Task: estimate the LDA result for wurtzite GeSi (P63mc) (+1.2% uniaxial strain along [11-20]).
Answer: strain energy 1.487 meV atom⁻¹ and uniaxial normal stress (compression negative) 1.919 GPa

Q: What does SevenNet-l3i5 (machine-learned potential) give for LiAlSn2O6 (R3) (+2.4% biaxial strain in the (0001) plane, other dimensions held)?
A: The strain energy is 14.03 meV atom⁻¹ and the mean in-plane stress σ∥ (positive = tensile) is 8.190 GPa.

Task: estimate the EAM (force field) result for Co5Ni4Pd (P3m1) (-1.5% biaxial strain in the (0001) plane).
Answer: strain energy 5.924 meV atom⁻¹ and mean in-plane stress σ∥ (positive = tensile) -5.717 GPa

Q: What does GFN1-xTB (tight binding) give for Ga3Al2PAs4 (R3m) (-1% uniaxial strain along [0001])?
A: The strain energy is 0.708 meV atom⁻¹ and the uniaxial normal stress (compression negative) is -0.993 GPa.

Q: What does PET-OMat-S+D3(BJ) (machine-learned potential) give for ZrGeTe (P4/nmm) (+2.4% uniaxial strain along [001])?
A: The strain energy is 4.122 meV atom⁻¹ and the uniaxial normal stress (compression negative) is 2.358 GPa.

Task: estimate the PET-MAD-S 1.6+D3(BJ) (machine-learned potential) result for BeGeS3 (R3m) (-0.8% biaxial strain in the (0001) plane).
Answer: strain energy 1.922 meV atom⁻¹ and mean in-plane stress σ∥ (positive = tensile) -2.050 GPa

Task: estimate the PET-OMat-S (machine-learned potential) result for MoSi4Ti3 (Pmmm) (-2.25% biaxial strain in the (010) plane, other dimensions held).
Answer: strain energy 19.90 meV atom⁻¹ and mean in-plane stress σ∥ (positive = tensile) -10.33 GPa

Task: estimate the PBEsol result for Ba2PbTiO6 (Pmm2) (-2.4% uniaxial strain along [100]).
Answer: strain energy 5.338 meV atom⁻¹ and uniaxial normal stress (compression negative) -4.393 GPa

Task: estimate the PET-OMAD-S (machine-learned potential) result for luzonite-type As4GaIn3 (P-43m) (-4.5% uniaxial strain along [110], other dimensions held).
Answer: strain energy 17.51 meV atom⁻¹ and uniaxial normal stress (compression negative) -4.788 GPa

Task: estimate the PW91 result for C40 tungsten silicide (+2.4% biaxial strain in the (0001) plane).
Answer: strain energy 17.43 meV atom⁻¹ and mean in-plane stress σ∥ (positive = tensile) 8.108 GPa

Q: What does MACE-MPA-0 (machine-learned potential) give for CuNi2 (I4/mmm) (+1% biaxial strain in the (001) plane)?
A: The strain energy is 1.340 meV atom⁻¹ and the mean in-plane stress σ∥ (positive = tensile) is 1.846 GPa.

Q: What does PW91 give for Nb2O5 (niobia) (Cmmm) (+0.8% uniaxial strain along [100]) (remark: doubtful: it includes the strain energy of another functional's geometry)?
A: The strain energy is -2.005 meV atom⁻¹.